Q: What does PBE0-D3(BJ)//ωB97X-D3(BJ) give for gaseous FeI2(CO)2 (name: dicarbonyldiiodoiron) (remark: not checked against measurements; probably a little low, as the bonds to iodine come out too short)?
A: The anion vertical electron detachment energy (VEDE) is 3.21 eV.

Task: estimate the B2GP-PLYP-D3(BJ)//ωB97X-D3(BJ) result for gaseous Re(NMe2) (name: (dimethylamido)rhenium) (remark: not checked against measurements; includes a large, rough spin-orbit shift).
Answer: anion vertical electron detachment energy (VEDE) 0.66 eV

Q: What does ωB97M-V//ωB97X-D3(BJ) give for gaseous IrCp(CNMe) (name: (cyclopentadienyl)(methyl isocyanide)iridium) (remark: not checked against measurements; spin-contaminated)?
A: The anion vertical electron detachment energy (VEDE) is 1.63 eV.

Q: What does CCSD(T)//ωB97X-D3(BJ) give for gaseous GaH3(NH3) (name: amminetrihydridogallium) (remark: not checked against measurements; the ion is at best metastable)?
A: The E(neutral) − E(anion) at the optimised anion geometry (weakly bound fragments) is 1.12 eV.

Task: estimate the ωB97M-V//ωB97X-D3(BJ) result for gaseous AlMe2(Me-amd) (name: (N,N'-dimethylacetamidinato)dimethylaluminium) (remark: not checked against measurements; the ion is at best metastable).
Answer: anion vertical electron detachment energy (VEDE) 0.42 eV

Task: estimate the r²SCAN-D4//ωB97X-D3(BJ) result for gaseous Ni(iPr-amd) (name: (N,N'-diisopropylacetamidinato)nickel) (remark: not checked against measurements; lacks the spin-orbit correction; not a one-electron transition, so may not be a spectrum's first strong band).
Answer: vertical photodetachment energy of the anion in its rearranged form 1.48 eV

Task: estimate the CCSD(T)//ωB97X-D3(BJ) result for gaseous IrOI (name: iodooxoiridium) (remark: not checked against measurements; a ground state's spin is unsure; spin-contaminated; probably a little low, as the bonds to iodine come out too short).
Answer: anion vertical electron detachment energy (VEDE) 2.68 eV

Q: What does PBE0-D3(BJ)//ωB97X-D3(BJ) give for gaseous Cu(dmap)2 (name: bis(1-dimethylamino-2-propoxo)copper) (remark: not checked against measurements; the double hybrid and the other functionals disagree)?
A: The vertical photodetachment energy of the anion in its rearranged form is 2.51 eV.

Q: What does PBE0-D3(BJ)//ωB97X-D3(BJ) give for gaseous HfMeF (name: fluoro(methyl)hafnium) (remark: not checked against measurements)?
A: The anion vertical electron detachment energy (VEDE) is 0.72 eV.

Q: What does PBE0-D3(BJ)//ωB97X-D3(BJ) give for gaseous ZnEt2(OH2) (name: aquadiethylzinc) (remark: not checked against measurements; the ion is at best metastable)?
A: The E(neutral) − E(anion) at the optimised anion geometry (weakly bound fragments) is 0.68 eV.

Q: What does ωB97M-V//ωB97X-D3(BJ) give for gaseous Te(tBu)2 (name: bis(tert-butyl)tellurium) (remark: not checked against measurements; spin-contaminated)?
A: The E(neutral) − E(anion) at the optimised anion geometry (weakly bound fragments) is 1.89 eV.

Task: estimate the ωB97M-V//ωB97X-D3(BJ) result for gaseous ZrF4(NH3) (name: amminetetrafluorozirconium) (remark: not checked against measurements; the ion is at best metastable).
Answer: anion vertical electron detachment energy (VEDE) 0.82 eV